DFT results

formula & space group & system & method & calculated band gap [eV] & observed \\
\hline
Cd2Sn2PSb3 & C2 & +1.2% biaxial strain in the (001) plane & hybrid DFT (HSE06) & 0.24 & - \\
TiWCo5NiAl4 & Pmmm & - & optPBE-vdW & 0.00 & - \\
XeC$_2$O$_4$F$_2$ & P$\bar{1}$ & lattice fixed to that of XeN$_2$O$_4$F$_2$ & HSE06+D3(BJ) & 5.46 & - \\
Sr$_2$Ti$_2$Sb$_2$OF$_2$ & I4/mmm & - & LDA (VWN) & 0.00 & - \\
HfNbCoSi2 & C2/m & - & optB86b-vdW & 0.00 & - \\
FeB & P$\bar{6}$m2 & +1.5% strain along the [1$\bar{1}$00] axis, no transverse cell relaxation & r²SCAN+rVV10 & 0.00 & unstrained FeB (Pnma): band gap = 0 eV (a metal, no gap) \\
ScZr$_2$In$_3$ & Cmmm & - & DFT (PBEsol) & 0.00 & - \\
Cs$_2$RbRhO$_6$ & Fm$\bar{3}$m & biaxially strained by +2% in the (001) plane & DFT (LDA) & 0.00 & - \\